DFT results

| formula | space group | system | theory | remark | defect formation enthalpy ΔH$_{f}$ [eV] |
|---|---|---|---|---|---|
| Ga$_{2}$Al$_{4}$P$_{3}$Sb$_{3}$ | Pm, no. 6 | neutral Al-on-Sb antisite defect (next to 4 Al), 48-atom cell, μ$_{i}$ = μ$_{i}$(pure element) | r2SCAN | doubtful | 2.35 |